a-InGaZnO4, In atom (neighbours O at 2.07, 2.08, 2.08, 2.16 and 2.17 Å; nearest metal Ga at 3.05 Å; 2.6 Å from the defect) at an O vacancy holding one H (charge 0; as H on metal; the missing O was bonded to 3 In and 1 Zn; nearest metals Zn at 1.8 Å, In at 2.2 Å, In at 2.4 Å, In at 2.6 Å and Zn at 3.0 Å) by DFT-r2SCAN (remark: a learned potential made the glass; it may ionize in a larger cell; this form is never the stable one in HSE06) -> spin-up minus spin-down s-electron count in the atomic PAW sphere 0.006 electrons, p component of the local spin magnetization in the PAW sphere 0.002 electrons, d contribution to the atomic spin moment inside the PAW sphere 0.001 electrons